Simulation summary

| compound | space group | system | method | remark | energy relative to the P6̄m2 ordering with 0% unlike pairs [meV per atom] |
|---|---|---|---|---|---|
| hexagonal ordered W₀.₅Mo₀.₅Se₂ | P6̄m2 | P-6m2 order with 50% unlike pairs | SevenNet-0+D3(BJ) (machine-learned potential) | - | 1.260 |
| hexagonal Cs₂AgAuS₂ | P6̄m2 | P-6m2 order with 50% unlike pairs | HISS+SOC | doubtful: it includes the strain energy of another functional's geometry | -1.458 |
| hexagonal Ba₂Cu₂BiAs | P6̄m2 | P-6m2 order with 50% unlike pairs | LDA | doubtful: it includes the strain energy of another functional's geometry | -15.20 |
| WMoS4 | P-6m2 | P-6m2 order with 50% unlike pairs | HSE06+D3 | - | -2.529 |
| orthorhombic ordered CsZnSb₀.₅P₀.₅ | Pmmn | - | r²SCAN | - | -41.80 |
| orthorhombic K₂AgAuS₂ | Pmmn | - | HSEsol+SOC | doubtful: it includes the strain energy of another functional's geometry | 1.065 |
| orthorhombic ordered Hf₂Te₀.₅S₀.₅ | Pmma | - | HSE06 | doubtful: it includes the strain energy of another functional's geometry | 49.91 |